Calculated properties

compound, case, functional, remark, maximum E_recoil over all F atoms of the slab [eV]
"α-quartz SiO2(0001) bearing 9.7 nm⁻² geminal silanols, OH-to-F exchanged at 9.7 nm⁻²", "one impact of a neutral 50 eV Ar atom, incident along the normal, aimed at a point 0.1 Å from the highest Si atom, on a line that passes 0.91 Å from F 1.3 Å above the top and 0.10 Å from Si at the top, slab at 0 K", r2SCAN molecular dynamics, "one trajectory, not a mean", 18.38